{"formula": "WNb₃Si₂C₆", "sg": "P3m1, no. 156", "case": "Ga_Si defect (site 1 of 2), 1 in 6", "xc": "r2SCAN meta-GGA", "substitution energy [eV]": 0.35}